First-principles data

a-InGaZnO4, O atom (bonded to 4 In; 3.35 Å from the defect) at interstitial H (charge -1; as H on metal; nearest metals Zn at 1.8 Å, In at 1.8 Å, In at 2.6 Å, In at 3.2 Å and Ga at 3.3 Å) by HSE06 on r2SCAN geometries (remark: such values missed their lab check; a learned potential made the glass; usually not the lowest form at this charge; includes a lasting rearrangement of the glass; the sign means little, as η is near 1) => NQCC C_Q for ¹⁷O 1.68 MHz